Computed values

| Compound | Space group | Method | Bulk modulus [GPa] |
|---|---|---|---|
| BLiS3Sr | Pnma, no. 62 | r²SCAN | 38 |